HfO₆PbSn₂ (R3, No. 146) by hybrid DFT (HSE06) → calculated electronic band gap 1.72 eV
C₆H₄Br₂O₂Se (Pc, No. 7) by PBEsol+D3 → calculated minimum direct band gap 2.915 eV
RbTaI6 (R-3m) by HSEsol → calculated minimum direct band gap 2.003 eV, reciprocal of the direction-averaged inverse hole effective mass 1.422 m₀
AuCs₄H₃ (Fmmm, No. 69), Fmmm order by PBEsol+D3 (remark: doubtful: it includes the strain energy of another functional's geometry) → configurational energy (Pmmm ordering taken as zero) -0.070 meV/atom
SnTe₂ (Pa3̄, No. 205), started as pyrite by rVV10 → Voigt–Reuss–Hill shear modulus 3.84 GPa, Hill-averaged Young's modulus 11.05 GPa, second-order elastic constant C11 37.76 GPa, second-order elastic constant C12 27.69 GPa, second-order elastic constant C44 3.19 GPa, ν (Hill average) 0.441
AlGa₂InP₄ (P4̄2m, No. 111) by PET-MAD-S 1.6 (machine-learned potential) → K0 75 GPa
N₄NbO₂TaY₂ (Pm, No. 6) by DFT (r2SCAN) → ΔHf -2.16 eV atom⁻¹
FeIrPt₆ (I4/mmm, No. 139), +2% biaxial strain in the (001) plane by DFT-PBEsol (remark: doubtful) → magnetocrystalline anisotropy K per atom (K > 0 for an easy axis) -0.429 meV/atom
ordered Ti₁.₅Hf₁.₅C₂ (P3m1, No. 156) by hybrid DFT (HSE06) → calculated electronic band gap 0.00 eV
AlGaPd₂Zn₄ (P6̄m2, No. 187) by DFT (r2SCAN) → average volume per atom 15.4 A^3/atom
C4H4BI3N2 (P-1) by rVV10 → average volume per atom 16.9 A^3/atom
Pd₆Se (R3̄m, No. 166), +2% uniaxial strain along [1-100] by DFT (r2SCAN) → average transverse strain -0.941 %